At the r2SCAN-D4//ωB97X-D3(BJ) level, gaseous Ti(NMe2)3(O2CH) (name: tris(dimethylamido)(formato)titanium) (remark: not checked against measurements) shows an ionisation energy (vertical) of 7.39 eV, an IP_ad of 6.66 eV, an adiabatic electron affinity EA_ad of 0.46 eV and an E(neutral) − E(anion) at the anion's equilibrium geometry of 0.88 eV.

At the PBE0-D3(BJ)//ωB97X-D3(BJ) level, gaseous Ru(CO)(tBu-dad) (name: carbonyl(1,4-di-tert-butyl-1,4-diazabutadiene)ruthenium) (remark: not checked against measurements; a ground state's spin is unsure) shows an ionisation energy (vertical) of 6.24 eV, an adiabatic IE with rearrangement upon ionization of 5.96 eV, a vertical electron affinity of 0.30 eV and an adiabatic electron affinity EA_ad of 0.87 eV.

According to CCSD(T)//ωB97X-D3(BJ), gaseous AsH(NEtMe)2 (name: bis(ethylmethylamino)arsine) (remark: not checked against measurements) has an ionisation energy (vertical) of 7.69 eV.

According to CCSD(T)//ωB97X-D3(BJ), gaseous GeH3(NEt2) (name: (diethylamino)germane) (remark: not checked against measurements) has an ionisation energy (vertical) of 8.12 eV and an IP_ad of 7.60 eV.

At the ωB97M-V//ωB97X-D3(BJ) level, gaseous SeH(NEt2) (name: (diethylamido)hydridoselenium) (remark: not checked against measurements) shows an ionisation energy (vertical) of 8.77 eV, an EA_ad (anion is a loosely bound fragment complex) of 0.53 eV and an anion vertical detachment energy (anion consists of loosely bound fragments) of 2.50 eV.

At the CCSD(T)//ωB97X-D3(BJ) level, gaseous GeCl2(OMe2) (name: dichloro(dimethyl ether)germanium) (remark: not checked against measurements) shows an ionisation energy (vertical) of 9.45 eV, an IP_ad of 8.68 eV, an EA_ad (anion is a loosely bound fragment complex) of 1.02 eV and an anion vertical detachment energy (anion consists of loosely bound fragments) of 1.90 eV.

According to CCSD(T)//ωB97X-D3(BJ), gaseous Co(CO)2(NO)(PH3) (name: dicarbonyl(nitrosyl)(phosphine)cobalt) (remark: not checked against measurements) has an ionisation energy (vertical) of 7.90 eV, an adiabatic electron affinity EA_ad of 0.72 eV and an E(neutral) − E(anion) at the anion's equilibrium geometry of 1.46 eV.

According to r2SCAN-D4//ωB97X-D3(BJ), gaseous CrCp(NH2) (name: amido(cyclopentadienyl)chromium) (remark: not checked against measurements) has an ionisation energy (vertical) of 6.62 eV, an IP_ad of 6.37 eV, an adiabatic electron affinity EA_ad of 0.32 eV and an E(neutral) − E(anion) at the anion's equilibrium geometry of 1.13 eV.

According to PBE0-D3(BJ)//ωB97X-D3(BJ), gaseous ScH(NMe2)2 (name: bis(dimethylamido)hydridoscandium) (remark: not checked against measurements) has an ionisation energy (vertical) of 7.60 eV, an IP_ad of 7.30 eV, an adiabatic electron affinity EA_ad of 0.36 eV and an E(neutral) − E(anion) at the anion's equilibrium geometry of 0.60 eV.

According to r2SCAN-D4//ωB97X-D3(BJ), gaseous LaH(tBu)2 (name: bis(tert-butyl)hydridolanthanum) (remark: not checked against measurements) has an ionisation energy (vertical) of 6.56 eV, an IP_ad of 5.90 eV, a vertical electron affinity of 0.45 eV, an adiabatic EA with rearrangement of the anion of 0.63 eV and an E(neutral) − E(anion) at the rearranged anion geometry of 0.69 eV.

According to ωB97M-V//ωB97X-D3(BJ), gaseous MgCp2(NH3) (name: amminebis(cyclopentadienyl)magnesium) (remark: not checked against measurements) has an ionisation energy (vertical) of 7.53 eV and an IP_ad of 7.15 eV.

At the r2SCAN-D4//ωB97X-D3(BJ) level, gaseous Cr(CO)4(PMe3) (name: tetracarbonyl(trimethylphosphine)chromium) (remark: not checked against measurements; the double hybrid and the other functionals disagree) shows an ionisation energy (vertical) of 7.39 eV and a vertical electron affinity of 1.42 eV.

At the ωB97M-V//ωB97X-D3(BJ) level, gaseous PMe2(OiPr) (name: isopropoxydimethylphosphine) (remark: not checked against measurements) shows an ionisation energy (vertical) of 8.48 eV and an IP_ad of 7.57 eV.

At the ωB97M-V//ωB97X-D3(BJ) level, gaseous In(OH)(Me-amd)2 (name: bis(N,N'-dimethylacetamidinato)(hydroxo)indium) (remark: not checked against measurements) shows an ionisation energy (vertical) of 7.47 eV, an IP_ad of 7.02 eV, an adiabatic EA with rearrangement of the anion of 0.08 eV and an E(neutral) − E(anion) at the rearranged anion geometry of 2.46 eV.

According to CCSD(T)//ωB97X-D3(BJ), gaseous Fe(dmbd) (name: (2,3-dimethylbutadiene)iron) (remark: not checked against measurements) has an ionisation energy (vertical) of 6.61 eV, an IP_ad of 6.23 eV and a vertical electron affinity of 0.46 eV.

At the CCSD(T)//ωB97X-D3(BJ) level, gaseous BMe2(Me-amd) (name: (N,N'-dimethylacetamidinato)dimethylborane) (remark: not checked against measurements) shows an ionisation energy (vertical) of 8.09 eV and an IP_ad of 7.74 eV.